Simulation summary

InBiF₆ (space group P3) was studied in DFT-r2SCAN, where its ρ equals 5.516 g/cm³, its mean nearest-neighbor separation equals 2.129 angstrom, its lattice parameter a equals 5.414 angstrom and its unit-cell parameter c equals 15.57 angstrom.

Ca₄K₄AsP₃ (space group Pmm2) was studied in DFT-HSE06, where its ρ equals 2.094 g/cm³ and its mean nearest-neighbor separation equals 3.007 angstrom.

GaPbFe₂Mn₄ (space group P4̄m2) was studied in DFT-PBEsol (remark: not the ground state; doubtful: the cells may be in different spin or electronic states, so their differences needn't come from the stated change), where its ρ equals 9.974 g/cm³, its mean nearest-neighbor separation equals 2.528 angstrom, its lattice parameter a equals 3.778 angstrom, its unit-cell parameter c equals 7.097 angstrom and its mean bond length between the Ga site and its 8 nearest neighbours equals 2.481 angstrom.

Within DFT-r2SCAN, CuCoCa₂O₄ (space group Immm) (ordered Immm structure with 50% unlike-atom pairs) is found to have a ρ of 4.559 g/cm³, a mean nearest-neighbor separation of 2.002 angstrom, a lattice parameter a of 6.317 angstrom, a b-axis lattice constant of 6.623 angstrom and a unit-cell parameter c of 9.283 angstrom.

Within DFT-r2SCAN, ScCs₃Br₆ (space group Fm3̄m) is found to have a ρ of 3.523 g/cm³, a mean nearest-neighbor separation of 3.043 angstrom, a lattice parameter a of 12.03 angstrom and a mean bond length between the Sc site and its 6 nearest neighbours of 2.647 angstrom.

C2H12Al2N2 (space group P21/c) was studied in r²SCAN+D3(BJ), where its ρ equals 1.157 g/cm³, its mean nearest-neighbor separation equals 1.242 angstrom, its lattice parameter a equals 4.859 angstrom, its b-axis lattice constant equals 7.008 angstrom and its mean bond length between the Al site and its 2 nearest neighbours equals 1.611 angstrom.

Mg₂Ge₃ (space group C2/m) was studied in DFT-r2SCAN, where its ρ equals 4.614 g/cm³, its mean nearest-neighbor separation equals 2.863 angstrom, its lattice parameter a equals 4.848 angstrom, its b-axis lattice constant equals 4.845 angstrom, its unit-cell parameter c equals 8.504 angstrom and its ∠(a, c) of the conventional cell equals 106.3 deg.

Within DFT-PBEsol, RhPtNiGa (space group F-43m) (+2.25% biaxial strain in the (110) plane) is found to have a ρ of 13.16 g/cm³, a mean nearest-neighbor separation of 2.554 angstrom, a d_min(Rh–first shell) of 2.549 angstrom, a longest Rh bond length in the first coordination shell of 2.642 angstrom and a (110) out-of-plane strain of -2.134 %.